crystal, space group, system, functional, scalar surface stress ½ Tr f (positive if tensile) [N/m]
PdGe2, Fm-3m, "(111) surface, ending in Ge over Pd", r²SCAN, 1.2
LaIr3B2, No. 191, "(10-11)-oriented surface, outermost layer half a layer of Ir, subsurface B", r²SCAN, 0.7